DFT results

- 850 °C-grown Ge with 10^20/cm³ Ga doping: HSE (25% exact exchange in Si, 33% in Ge) defect energies with mass action (remark: an upper limit) log₁₀ of the concentration of compensating charges in cm⁻³ 12
- YZrRe4 in P-3m1: PBE density 14.10 g/cm³, signed distance to the hull of all other phases (positive above) 8 meV atom⁻¹, E<sub>coh</sub> per atom 7.24 eV per atom, N(E<sub>F</sub>) 1.01 per eV per atom
- Na<sub>2</sub>BiTaO<sub>6</sub> in #146: r²SCAN+rVV10 formation energy from the elements -2.09 eV per atom
- TiNbC2 in P4/mmm: r²SCAN formation energy from the elements -0.84 eV per atom
- Mn<sub>7</sub>Al<sub>10</sub>Bi<sub>2</sub> in #129: r²SCAN density 5.69 g/cm³, E<sub>coh</sub> per atom 3.55 eV per atom, N(E<sub>F</sub>) 0.392 per eV per atom
- CeZrRe<sub>3</sub>Ru in #164, (0001) face: PBE WF 2.51 eV
- Cs<sub>3</sub>Er<sub>2</sub>Cl<sub>9</sub> in #167: r²SCAN+rVV10 mean atomic volume 30.7 Å^3/atom
- Pd<sub>8</sub>In<sub>2</sub>Po in #123: r²SCAN total magnetic moment per atom 0.00 Bohr magnetons per atom
- MgAl6SiC4O4 in P3m1: an optimally tuned hybrid (PBE-based) theoretical difference between the minimum direct gap and the fundamental gap with the optimally tuned hybrid functional 0.00 eV, tuned fraction of short-range exact exchange 26.2 %, quadratic spread of the Wannier function used to tune the functional 1.90 Å²
- SrAl<sub>2</sub>SiC<sub>3</sub> in #131: r²SCAN theoretical band gap 0.55 eV
- GaAs with 2.2×10¹³ cm⁻³ Ge at +0.5% strain: VASP (r²SCAN) (remark: the next with an even envelope) ΔE to the next level 19.9 meV
- Al<sub>2</sub>GeSiSe<sub>6</sub> in #1: r²SCAN+rVV10 mean atomic volume 26.8 Å^3/atom
- BaRu4B4 in P42/n, (110) surface: PBE WF 2.51 eV
- Lu<sub>3</sub>Y<sub>2</sub>Pt<sub>2</sub>Pb in #121: r²SCAN density 10.75 g/cm³, signed distance to the hull of all other phases (positive above) 55 meV atom⁻¹, E<sub>coh</sub> per atom 5.38 eV per atom, N(E<sub>F</sub>) 0.89 per eV per atom
- NbTeSe in #156: optB86b-vdW formation energy from the elements -0.63 eV per atom
- tetrapotassium pyrophosphate in #15: r²SCAN density 2.49 g/cm³, signed distance to the hull of all other phases (positive above) -13 meV atom⁻¹, E<sub>coh</sub> per atom 4.76 eV per atom [expt.: K4P2O7 (phase not stated): density 2.33 g/cm³]
- Cr3GeC in Cmcm: r²SCAN density 6.77 g/cm³, signed distance to the hull of all other phases (positive above) -6 meV atom⁻¹, E<sub>coh</sub> per atom 4.43 eV per atom, N(E<sub>F</sub>) 0.45 per eV per atom
- F–Si–Si–F dimers: VASP (PBE, initial state) left-atom Si 2p core level shift 0.63 eV, Si(2p) core-electron binding energy shift at the right atom 0.63 eV
- TiN: the TiN(001) surface with 2 Al added and 1 N removed, structure 6ca92e: r²SCAN energy difference ΔE with respect to the starting configuration 0.24 eV
- B19 MgCd, (1 0 0) face: RPBE (remark: relaxed again to a volume 8% larger than its try's) RPBE-calculated chlorine adsorption energy ΔE_Cl* -1.36 eV
- zinc aluminate spinel: r²SCAN formation energy from the elements -2.90 eV per atom [expt.: formation enthalpy -2071 kJ/mol (298 K)]
- cesium hydroxide in #62: PBE0 mean atomic volume 21.0 Å^3/atom
- cesium germanium triiodide in #160: r²SCAN+rVV10 formation energy from the elements -0.93 eV per atom
- Li2CeN2 in P-3m1: r²SCAN+rVV10 density 5.06 g/cm³, signed distance to the hull of all other phases (positive above) -121 meV atom⁻¹, E<sub>coh</sub> per atom 4.59 eV per atom